First-principles data

the gas-phase dissociative electron attachment e⁻ + GaMe(O2CH) → GaMe + O2CH⁻ was studied in B2GP-PLYP-D3(BJ)//ωB97X-D3(BJ) (remark: not checked against measurements), where its 0 K thermochemical limit for the reaction equals -0.28 eV.
Within ωB97M-V//ωB97X-D3(BJ), the gas-phase ion-pair formation e⁻ + CF3CF2CH3 → C2F5⁻ + CH3⁺ + e⁻ (parent molecule: 1,1,1,2,2-pentafluoropropane) (remark: not checked against measurements) is found to have a 0 K thermochemical limit for the reaction of 12.07 eV.
Within PBE0-D3(BJ)//ωB97X-D3(BJ), the gas-phase dissociative electron attachment e⁻ + SI2 → SI + I⁻ (remark: not checked against measurements) is found to have a 0 K thermochemical limit for the reaction of -1.36 eV.
Within PBE0-D3(BJ)//ωB97X-D3(BJ), dissociative ionization of gaseous BF2(OH) by electron impact to give BF2 + OH⁺ + 2 e⁻ (remark: not checked against measurements) is found to have a 0 K thermochemical limit for the reaction of 19.22 eV.
the gas-phase dissociative electron attachment e⁻ + tBuCl → CH3CCl(CH2)CH3⁻ (as loosely held pieces) + H (parent molecule: tert-butyl chloride) was studied in r2SCAN-D4//ωB97X-D3(BJ) (remark: not checked against measurements), where its 0 K thermochemical limit for the reaction equals 1.19 eV.
the gas-phase dissociative ionization e⁻ + MnCp(NH2) → MnCp + NH2⁺ + 2 e⁻ was studied in r2SCAN-D4//ωB97X-D3(BJ) (remark: not checked against measurements), where its 0 K thermochemical limit for the reaction equals 14.17 eV.
the gas-phase dissociative electron attachment e⁻ + HfCpMe → HfCp + CH3⁻ was studied in ωB97M-V//ωB97X-D3(BJ) (remark: not checked against measurements; spin-contaminated), where its 0 K thermochemical limit for the reaction equals 3.08 eV.
Within PBE0-D3(BJ)//ωB97X-D3(BJ), gas-phase negative ion formation via e⁻ + FeCl(CO)2 → Fe(CO)2⁻ + Cl (remark: not checked against measurements; a ground state's spin is unsure) is found to have a 0 K thermochemical limit for the reaction of 3.20 eV.